Computed values

Ru2Ta4N3 (C2/m) by MACE-MPA-0 (machine-learned potential) → average volume per atom 13 Å³ per atom
MoMg2N2Cl (P-6m2) by PET-MAD-S 1.6 (machine-learned potential) (remark: without LO-TO splitting) → highest phonon wavenumber at q = 0 (without LO–TO splitting) 630 cm-1
PtNi (Pm-3m) by DFT (PBEsol) (remark: doubtful: the cell is unstable against strain in DFT) → elastic tensor component C11 205.2 GPa, elastic tensor component C12 280.3 GPa, elastic tensor component C44 156.6 GPa
rock-salt germanium monosulfide by DFT (PBEsol) (remark: doubtful: it includes the strain energy of another functional's geometry) → total-energy difference E − E_Pnma 21.43 meV/atom
NaZnF3 (Cmcm), at 16 GPa by DFT (PBE) → computed E_g^dir 4.721 eV
CeAlSn (I41md), -2.4% biaxial strain in the (001) plane by vdW-DF-cx → electronic density of states near the Fermi level (within about 0.2 eV) 2.119 states/eV per atom, spin polarization near the Fermi level 79.71 %, maximum local spin moment 0.814 μ_B
Mo2ZrHfO8 (C222) by MACE-MPA-0 (machine-learned potential) → bulk modulus K 160 GPa
GaIn3P3Sb (Pmm2) by DFT (PBEsol) → bulk modulus K 61 GPa
ordered Si0.5Ge0.5 (R-3m), on the lattice of SiSn by optB88-vdW → elastic tensor component C44 32.04 GPa
ZnCd2CaO4 (P3m1) by MACE-MPA-0 (machine-learned potential) → softest optical mode frequency at q = 0 (negative if unstable) 45.92 cm-1
Si3C (R3m), -2% uniaxial strain along [0001] by PET-OMAD-S (machine-learned potential) → softest optical mode frequency at q = 0 (negative if unstable) 137.7 cm-1
ZnSiSe3, sheet by DFT (PBEsol) → electronic density of states near the Fermi level (within about 0.2 eV) 0.242 states/eV per atom
SrMg (Pm-3m) by DFT (PBE) → electronic density of states near the Fermi level (within about 0.2 eV) 0.889 states/eV per atom, average band velocity magnitude at E_F 4.848 10⁵ m/s
K2PtBr4 (potassium tetrabromoplatinate(II)) (P4/mmm) by DFT (PBEsol) → computed E_g 1.4 eV
rock-salt vanadium carbide (Fm-3m) by DFT (PBE) → elastic tensor component C44 195.9 GPa, ν_VRH 0.213, polycrystalline longitudinal elastic wave velocity v_l 10.13 km/s, shear sound speed (polycrystalline) 6.118 km/s, Debye temperature from elastic wave velocities 969.2 K [experiment: Poisson's ratio = 0.22 (298 K)]
PbCd2Li4GeS8 (Pm), at 0.5 GPa by r2SCAN meta-GGA → average volume per atom 22 Å³ per atom
petedunnite (ZnCaSi2O6), +2.25% shear strain between [100] and [010] by PBE0@PBE → computed E_g 7.1 eV
ZnFeO2 (C2/m) by DFT (PBEsol) (remark: not the ground state) → magnetic moment 0.0 μB per atom
ordered Hf0.5Zr0.5N (P4/mmm), +3% biaxial strain in the (001) plane by DFT (PBE) → softest optical mode frequency at q = 0 (negative if unstable) 156.3 cm-1
SiC (Cm) by DFT (PBEsol) → heat of formation 0.0 eV atom⁻¹ [experiment: SiC (phase not stated): formation enthalpy = -65.3 kJ/mol (298 K)]
YNbO4 (yttrium niobate) (P-4m2) by DFT (PBEsol) (remark: without LO-TO splitting) → highest phonon wavenumber at q = 0 (without LO–TO splitting) 648 cm-1 [experiment: YNbO4 (M fergusonite (monoclinic), C2/c): highest zone-centre phonon = 832 cm⁻¹ (Raman-active modes only, Raman spectroscopy)]
MnSc2GeTe5 (P3m1) by HSE03 → magnetic moment 0.6 μB per atom
Hf4CP4 (I4/mmm), -3.6% biaxial strain in the (001) plane by DFT (PBE) → average volume per atom 23 Å³ per atom
Cu3Mg3As4 (P-43m), +3% biaxial strain in the (001) plane by DFT (PBE) → crystal density 4.462 g/cm³, ⟨d_NN⟩ 2.545 Å, shortest Mg–neighbor distance in the first coordination shell 2.707 Å, largest Mg–ligand distance in the first coordination shell 3.034 Å, strain component in the direction normal to (001) -3.409 %
Zn2GeSiN4 (P2_1), +3% biaxial strain in the (001) plane, other dimensions held by vdW-DF-cx → computed E_g 2.4 eV
Ga2Al2AsP3 (Fmm2), +2% uniaxial strain along [010] by rSCAN (remark: doubtful) → conduction-band effective mass 0.19 m₀
PtNbSe4 (P2/m) by GFN1-xTB (tight binding) (remark: without LO-TO splitting) → highest phonon wavenumber at q = 0 (without LO–TO splitting) 208 cm-1
WRe2 (Fmmm) by DFT (PBEsol) → heat of formation 0.2 eV atom⁻¹
ZnSiO3 (zinc metasilicate) (R32) by DFT (PBEsol) → unit-cell parameter a 4.916 Å, c-axis lattice parameter 12.77 Å, crystal density 5.271 g/cm³, ⟨d_NN⟩ 1.838 Å [experiment: ZnSiO3 (amorphous): density = 3.86 g/cm³ (glass)]
ordered Co2Sb0.75As0.25 (P4mm), no spin by optB86b-vdW (remark: doubtful: it includes the strain energy of another functional's geometry) → relative energy (reference: run with ferromagnetic initial moments) 18.18 meV per Co atom
TiTa2ZrSi4 (Pmmm), at 6 GPa by PET-OMat-S (machine-learned potential) → average volume per atom 16 Å³ per atom
2H-tin disulfide (P-3m1) by optB88-vdW → bulk modulus K 38 GPa [experiment: bulk modulus = 27.9 GPa]